An In atom (bonded to 5 O; 3.20 Å from the defect) at an O vacancy holding one H (charge +1; as H on metal; the missing O was bonded to 1 In and 2 Ga; nearest metals In at 1.6 Å, Ga at 1.9 Å, Ga at 3.2 Å, In at 3.2 Å and Ga at 3.3 Å) in non-crystalline In-Ga oxide of metal composition In:Ga = 2:1 was studied in r²SCAN (remark: not checked against measurements; a learned potential made the glass; includes a lasting rearrangement of the glass; without the cell's charged background, about 0.2 eV higher per unit of positive charge; with the core hole its sign may differ), where its initial-state In 1s binding-energy shift (relative to its element's mean in the defect-free film) equals -0.35 eV and its initial-state In 1s binding-energy shift (relative to the same atom without the defect) equals -0.28 eV.

Within r²SCAN, an In atom (neighbours O at 2.05, 2.06, 2.19 and 2.48 Å; H at 1.82 Å; nearest metal In at 3.14 Å; 1.82 Å from the defect) at an O vacancy holding two H (charge +2; as one H on metal and a hydroxyl; the missing O was bonded to 4 In; nearest metals In at 2.0 Å, In at 2.3 Å, In at 2.4 Å, In at 2.9 Å and In at 4.0 Å) in amorphous In2O3 (remark: not checked against measurements; a learned potential made the glass; without the cell's charged background, about 0.2 eV higher per unit of positive charge; with the core hole its sign may differ) is found to have an initial-state In 1s binding-energy shift (relative to its element's mean in the defect-free film) of 0.87 eV and an initial-state In 1s binding-energy shift (relative to the same atom without the defect) of 0.52 eV.

Within r²SCAN, an In atom (bonded to 6 O; 2.81 Å from the defect) at interstitial H (charge +1; as a hydroxyl; nearest metals In at 2.8 Å, Zn at 2.8 Å, In at 2.9 Å, Ga at 3.4 Å and In at 3.7 Å) in amorphous In-Ga-Zn oxide (In:Ga:Zn = 10:1:1) (remark: not checked against measurements; a learned potential made the glass; includes a lasting rearrangement of the glass; without the cell's charged background, about 0.2 eV higher per unit of positive charge; with the core hole its sign may differ) is found to have an initial-state In 1s binding-energy shift (relative to its element's mean in the defect-free film) of -0.30 eV and an initial-state In 1s binding-energy shift (relative to the same atom without the defect) of -0.11 eV.

An In atom (bonded to 6 O; 2.57 Å from the defect) at interstitial H (charge -1; as a hydroxyl; nearest metals Zn at 2.2 Å, In at 2.3 Å, In at 2.6 Å, In at 2.8 Å and In at 3.4 Å) in non-crystalline In-Zn oxide of metal composition In:Zn = 5:1 was studied in r²SCAN (remark: not checked against measurements; a learned potential made the glass; it may ionize in a larger cell; metals trap two of the electrons, and in HSE06 such forms are almost never as stable as charge +1; without the cell's charged background, about 0.2 eV higher per unit of positive charge; with the core hole its sign may differ), where its initial-state In 1s binding-energy shift (relative to its element's mean in the defect-free film) equals -0.65 eV and its initial-state In 1s binding-energy shift (relative to the same atom without the defect) equals -0.07 eV.